Simulation summary

Within DD-PBE0 on HSE06 geometries, the complex formed by a substitutional Lu impurity at the Hf site and a substitutional Si impurity at the Hf site (Lu_Hf–Si_Hf) in baddeleyite-type HfO2 (q = 0, S = 1/2, approximately C1 symmetry) (remark: a lower, rearranged state exists) is found to have a total net spin on hafnium atoms of -0.02 electrons, a total net spin on lutetium atoms of 0.00 electrons, a total net spin on oxygen atoms of 1.02 electrons and a total net spin on silicon atoms of 0.00 electrons.